DFT results

Compound & Space group & Functional & Result & experiment \\
\hline
BaP$_2$ & C2/m, #12 & r2SCAN+rVV10 shifted to the HSE06 gap & long-wavelength index of refraction 3.55; high-frequency dielectric constant ε$_∞$ 12.6; refractive index at 589 nm 2.07; double refraction at long wavelengths 2.415; birefringence at a wavelength of 589 nm 1.125; direct optical absorption onset E$_{onset}$ at 1 μm⁻¹ 0.58 eV & - \\
HfS$_2$ & P6$_3$/mmc, #194 & r2SCAN+rVV10 shifted to the HSE06 gap & long-wavelength index of refraction 2.63; high-frequency dielectric constant ε$_∞$ 6.93; refractive index at 589 nm 2.93; double refraction at long wavelengths 0.347; birefringence at a wavelength of 589 nm 0.451; direct optical absorption onset E$_{onset}$ at 1 μm⁻¹ 2.61 eV & HfS2 (CdI2 type, P-3m1): electronic permittivity 6.2 (in the basal plane, 298 K, infrared reflectance); HfS2 (P-3m1): refractive index 2.49 \\
AgGa$_5$Se$_4$S$_4$ & P-42m, #111 & r2SCAN shifted to the HSE06 gap & long-wavelength index of refraction 2.48; high-frequency dielectric constant ε$_∞$ 6.15; refractive index at 589 nm 2.69; double refraction at long wavelengths 0.040; birefringence at a wavelength of 589 nm 0.045; direct optical absorption onset E$_{onset}$ at 1 μm⁻¹ 1.93 eV & - \\
Rb$_3$Re$_2$OBr$_{10}$ & I4/mmm, #139 & r2SCAN+rVV10 shifted to the HSE06 gap & long-wavelength index of refraction 2.19; high-frequency dielectric constant ε$_∞$ 4.79; refractive index at 589 nm 2.53; double refraction at long wavelengths 0.307; birefringence at a wavelength of 589 nm 0.748; direct optical absorption onset E$_{onset}$ at 1 μm⁻¹ 1.13 eV & - \\
K2YSbSe4 & P2/m & r2SCAN+rVV10 shifted to the HSE06 gap & long-wavelength index of refraction 2.71; high-frequency dielectric constant ε$_∞$ 7.33; refractive index at 589 nm 3.14; double refraction at long wavelengths 0.299; birefringence at a wavelength of 589 nm 0.594; direct optical absorption onset E$_{onset}$ at 1 μm⁻¹ 2.16 eV & - \\
Ba$_5$Co$_5$O$_{13}$Cl & C2/m, #12 & r2SCAN+U shifted to the HSE06 gap & long-wavelength index of refraction 2.29; high-frequency dielectric constant ε$_∞$ 5.25; refractive index at 589 nm 2.50; double refraction at long wavelengths 0.160; birefringence at a wavelength of 589 nm 0.181; direct optical absorption onset E$_{onset}$ at 1 μm⁻¹ 1.96 eV & - \\
double perovskite LiLa$_2$OsO$_6$ & - & r2SCAN shifted to the HSE06 gap & long-wavelength index of refraction 2.23; high-frequency dielectric constant ε$_∞$ 4.99; refractive index at 589 nm 2.35; double refraction at long wavelengths 0.055; birefringence at a wavelength of 589 nm 0.102; direct optical absorption onset E$_{onset}$ at 1 μm⁻¹ 2.69 eV & - \\
Na$_4$Pu$_3$MoN$_8$ & Cm, #8 & r2SCAN shifted to the HSE06 gap & long-wavelength index of refraction 4.93; high-frequency dielectric constant ε$_∞$ 24.3; refractive index at 589 nm 2.77; double refraction at long wavelengths 4.503; birefringence at a wavelength of 589 nm 0.559; direct optical absorption onset E$_{onset}$ at 1 μm⁻¹ 0.42 eV & - \\
C$_{15}$H$_9$F$_3$O$_2$ & P2$_1$, #4 & r2SCAN+rVV10 shifted to the HSE06 gap & long-wavelength index of refraction 1.77; high-frequency dielectric constant ε$_∞$ 3.12; refractive index at 589 nm 1.83; double refraction at long wavelengths 0.269; birefringence at a wavelength of 589 nm 0.312; Abbe coefficient 17 & - \\
CoCr$_2$TiO$_6$ & R3, #146 & r2SCAN+U shifted to the HSE06 gap & long-wavelength index of refraction 2.29; high-frequency dielectric constant ε$_∞$ 5.23; refractive index at 589 nm 2.38; double refraction at long wavelengths 0.046; birefringence at a wavelength of 589 nm 0.048; Abbe coefficient 18 & - \\
InCrS$_3$ & P2$_1$/m, #11 & r2SCAN+rVV10 shifted to the HSE06 gap & long-wavelength index of refraction 2.86; high-frequency dielectric constant ε$_∞$ 8.18; refractive index at 589 nm 3.30; double refraction at long wavelengths 0.207; birefringence at a wavelength of 589 nm 0.331; direct optical absorption onset E$_{onset}$ at 1 μm⁻¹ 2.22 eV & - \\
HgCdPCl$_2$ & C2/m, #12 & r2SCAN+rVV10 shifted to the HSE06 gap & long-wavelength index of refraction 2.35; high-frequency dielectric constant ε$_∞$ 5.52; refractive index at 589 nm 2.48; double refraction at long wavelengths 0.169; birefringence at a wavelength of 589 nm 0.224; Abbe coefficient 13 & - \\
CH8BeF4LiNO & P21/c & r2SCAN+rVV10 shifted to the HSE06 gap & long-wavelength index of refraction 1.40; high-frequency dielectric constant ε$_∞$ 1.96; refractive index at 589 nm 1.41; double refraction at long wavelengths 0.008; birefringence at a wavelength of 589 nm 0.008; Abbe coefficient 100 & - \\
monoclinic KErW$_2$O$_8$ & - & r2SCAN shifted to the HSE06 gap & long-wavelength index of refraction 2.06; high-frequency dielectric constant ε$_∞$ 4.24; refractive index at 589 nm 2.11; double refraction at long wavelengths 0.049; birefringence at a wavelength of 589 nm 0.052; Abbe coefficient 31 & - \\
Cu$_5$MnF$_{12}$ & C2/m, #12 & r2SCAN+U shifted to the HSE06 gap & long-wavelength index of refraction 1.77; high-frequency dielectric constant ε$_∞$ 3.13; refractive index at 589 nm 1.99; double refraction at long wavelengths 0.120; birefringence at a wavelength of 589 nm 0.129; direct optical absorption onset E$_{onset}$ at 1 μm⁻¹ 2.37 eV & - \\
Rb$_2$Mg$_2$SeS$_2$ & C2/m, #12 & r2SCAN+rVV10 shifted to the HSE06 gap & long-wavelength index of refraction 1.92; high-frequency dielectric constant ε$_∞$ 3.70; refractive index at 589 nm 1.99; double refraction at long wavelengths 0.042; birefringence at a wavelength of 589 nm 0.051; direct optical absorption onset E$_{onset}$ at 1 μm⁻¹ 3.80 eV & - \\
GdHPo & P-6m2 & r2SCAN shifted to the HSE06 gap & long-wavelength index of refraction 3.21; high-frequency dielectric constant ε$_∞$ 10.3; refractive index at 589 nm 3.85; double refraction at long wavelengths 0.223; birefringence at a wavelength of 589 nm 0.283; direct optical absorption onset E$_{onset}$ at 1 μm⁻¹ 2.21 eV & - \\
YbMoO$_4$Cl & P-1, #2 & r2SCAN shifted to the HSE06 gap & long-wavelength index of refraction 1.88; high-frequency dielectric constant ε$_∞$ 3.55; refractive index at 589 nm 1.92; double refraction at long wavelengths 0.100; birefringence at a wavelength of 589 nm 0.120; Abbe coefficient 28 & - \\
Pb2Br3Cl & C2/m & r2SCAN shifted to the HSE06 gap + spin-orbit coupling & long-wavelength index of refraction 2.22; high-frequency dielectric constant ε$_∞$ 4.92; refractive index at 589 nm 2.35; double refraction at long wavelengths 0.078; birefringence at a wavelength of 589 nm 0.096; Abbe coefficient 12 & - \\
CH$_4$O$_7$P$_2$Pu & P-1, #2 & r2SCAN+rVV10 shifted to the HSE06 gap & long-wavelength index of refraction 1.77; high-frequency dielectric constant ε$_∞$ 3.12; refractive index at 589 nm 1.80; double refraction at long wavelengths 0.064; birefringence at a wavelength of 589 nm 0.074; Abbe coefficient 28 & - \\
KAgCu2Cl4 & I222 & r2SCAN+rVV10 shifted to the HSE06 gap & long-wavelength index of refraction 1.85; high-frequency dielectric constant ε$_∞$ 3.43; refractive index at 589 nm 1.89; double refraction at long wavelengths 0.050; birefringence at a wavelength of 589 nm 0.045; Abbe coefficient 27 & - \\
K3Na3SnBr8 & R-3m & r2SCAN+rVV10 shifted to the HSE06 gap & long-wavelength index of refraction 1.79; high-frequency dielectric constant ε$_∞$ 3.19; refractive index at 589 nm 1.84; double refraction at long wavelengths 0.011; birefringence at a wavelength of 589 nm 0.012; Abbe coefficient 19 & - \\
C$_{10}$H$_{16}$CaCuO$_{10}$ & P-1, #2 & r2SCAN+rVV10 shifted to the HSE06 gap & long-wavelength index of refraction 1.59; high-frequency dielectric constant ε$_∞$ 2.53; refractive index at 589 nm 1.61; double refraction at long wavelengths 0.177; birefringence at a wavelength of 589 nm 0.193; Abbe coefficient 46 & - \\
Fr3KCl4 & Cmmm & r2SCAN+rVV10 shifted to the HSE06 gap & long-wavelength index of refraction 1.60; high-frequency dielectric constant ε$_∞$ 2.57; refractive index at 589 nm 1.62; double refraction at long wavelengths 0.001; birefringence at a wavelength of 589 nm 0.001; Abbe coefficient 47 & - \\